Simulation summary

Rb3RhH6 [Fm-3m, #225], -2.4% strain applied along the [110] axis; optB86b-vdW; theoretical direct band gap: 2.980 eV
Al2Ga4PAs5 [Pmm2, #25]; HSE06; formation energy from the elements: -0.5 eV atom⁻¹